DFT results

crystal	case	theory	remark	nearest-neighbor distance from the molecule's H to surface O [Å]	net Bader charge of the adsorbed molecule [e]
methylated amorphous SiO2 (a model of SiOCH), with 2.8 Si-CH3 and 1.4 OH per nm², carrying the product of O-H* + WF6 → O-WF5* + HF	H2 adsorbed, 1.45 nm² cell	r²SCAN+rVV10	one patch of a glass that a learned potential made; the slab may have a lower form	2.85	0.00